Computed values

NiAs-type TiSb (space group P63/mmc) was studied in r2SCAN+rVV10, where its calculated energy gap equals 0.00 eV.